Calculated properties

With r²SCAN, we obtain for V3BrCl5 (Cm) a formation enthalpy of -1.61 eV atom⁻¹.

Calculations on MgSiAs2 (magnesium silicon arsenide) (P2_1) with r²SCAN yield a formation enthalpy of -0.41 eV atom⁻¹.

With r²SCAN, we obtain for HfIrPtSn (P63/mmc) a formation enthalpy of -0.69 eV atom⁻¹.

Calculations on Ag2SnF6 (P-31m) with r²SCAN yield a formation enthalpy of -2.07 eV atom⁻¹.

With GGA-PBE, we obtain for FeAlMoO6 (Immm) a formation enthalpy of -1.97 eV atom⁻¹.

With r²SCAN, we obtain for ScCrTcRu (F-43m) a formation enthalpy of -0.06 eV atom⁻¹.

Calculations on BaSr3Fe4O11 (Cmmm) with r²SCAN+U yield a formation enthalpy of -2.31 eV atom⁻¹.

When MgV2O6 (C2/m) is measured, the formation enthalpy is -2208.3 kJ/mol, or -2.5431 eV/atom (298 K). Calculations on MgV2O6 (magnesium metavanadate) (C2/c) with GGA-PBEsol yield a formation enthalpy of -2.50 eV atom⁻¹.